crystal	symmetry	system	theory	result
NbWSe3Te	P3m1	+2% biaxial strain in the (0001) plane	vdW-DF	density of states within about 0.2 eV of the Fermi level 0.540 states/eV per atom
ordered Sn₀.₂₅Ge₀.₇₅	P3m1, No. 156	+1.5% isotropic strain within the (11-20) plane	GFN1-xTB (tight binding)	volume 27 Å³ per atom